- H_i defect in amorphous In-Ga-Zn oxide, cation ratio In:Ga:Zn = 1:4:1, simulation cell of 174 atoms, sample ID 4: HSE06 (relaxed in HSE06) + transition-state theory with r2SCAN prefactors (remark: a learned potential made the glass; the activation energy is too high, to judge by measurements) log10(D [cm²/s]) (q = +1, T = 100 °C) -22.8, log10(D [cm²/s]) (q = +1, T = 200 °C) -18.4, log10(D [cm²/s]) (q = +1, T = 300 °C) -15.4, log10(D [cm²/s]) (q = +1, T = 400 °C) -13.4
- interstitial O2 molecule in 1:3:2 amorphous In-Ga-Zn oxide (ratio In:Ga:Zn), void-adjacent site where it sits as triplet O2 in charge state 0, neither O bonded to a metal: HISS (remark: a learned potential made the glass; not checked against measurements, and a related check on crystals missed; one site in one model) (0/2−) charge transition level below the CBM 1.14 eV, (0/−) charge transition level below the CBM 1.76 eV, (−/2−) charge transition level below the CBM 0.52 eV
- a free-standing (011) film of 8 cation layers cut from polar orthorhombic (Pca21) ZrO2, polar axis c, with 2 H2O taken up on each face and 1 × (H⁺ taken off on the positive face and H⁺ added on the negative face) per 38 Å² cell: r2SCAN+rVV10 (remark: not checked against measurements) surface energy γ (mean of both faces, relative to the crystal and free H2O at 0 K) 0.4 J/m2, energy above the monoclinic bulk (space group P21/c), with H2O referenced to the free molecule at 0 K 149.4 meV per cation, energy of the uncleaved crystal above the bulk monoclinic phase (space group P21/c) 34.8 meV per cation
- bare Co(0001), ordered monolayer of the phosphonic acid C8H19O3P (R-PO(OH)2 → RPO3H* + ½ H2, R = octyl), 4.76 molecules per nm², 1 per cell: optB88-vdW on rev-vdW-DF2 geometries (remark: not checked against measurements) energy of reaction per attached molecule starting from the unfunctionalised substrate and the gas (negative if downhill) -2.69 eV